Crystal; Symmetry; Case; lab value; Theory; Remark; Calculated band gap [eV]
AuAg2Sn4; No. 12; biaxial ε_∥ = -3%, (001) plane; -; vdW-DF2; -; 0.00
Fe3RhPt2; No. 156; at the lattice parameters of Ru3RhPt2; -; HSE06; -; 0.00
Hf2TeSH2Br2; No. 6; -; -; GW (G0W0 from r2SCAN); -; 2.59
WMoIr2Ru4; No. 38; -; -; HSE06; -; 0.00
rock salt KF; -; -; band gap 11.0 eV; AM05; -; 6.13
V2Se5; No. 59; -; -; r2SCAN; -; 0.39
HfTiPtS6; No. 8; at the lattice parameters of HfZrPtS6; -; HSE06; -; 1.54
C10H16N2O3S4; No. 15; -; -; DD-r2SCANH; -; 5.13
CaInZnSi2; I-4m2; -; -; HISS; -; 0.00
TiV3In2C2; P3m1; -; -; AM05; -; 0.00
CuAg2In2; P-3m1; -; -; HSE06; -; 0.00
Sr2LaTaO6; C2/m; -; -; M06; -; 5.94
PdPtNi4B2; Amm2; +1.6% biaxial strain in the (001) plane, other dimensions held; -; HSE06; doubtful: it relaxed to a cell whose proportions differ from the given one's by over 8%; 0.00
Ta2WMoN4; No. 156; -; -; LDA; -; 0.00
Al2SnSe; No. 122; at p = 4 GPa; -; DD-RSH-CAM; -; 1.43
RbKHgTe; F-43m; -; -; RS-DDH; -; 2.69
Zr2Ag; I4/mmm; -; -; WC; -; 0.00
C5H5FIN; No. 11; at p = 1.5 GPa; -; DD-RSH-CAM; -; 4.35
Al3Ga4N4P3; Imm2; -; -; r2SCAN; -; 0.28
Mo2Al3; No. 139; at p = 6 GPa; -; LAK; -; 0.00
SbF5; No. 87; -; -; rev-vdW-DF2; -; 3.49
Ga3AlBSb5; R3m; +3% biaxial strain in the (0001) plane, other dimensions held; -; HSE06; -; 0.00
Ca4RuO6; No. 167; ε_[0001] = -0.8%, uniaxial; -; PBEsol+DMFT; -; 0.54
Pt2Ge3; No. 194; -; -; LDA; -; 0.00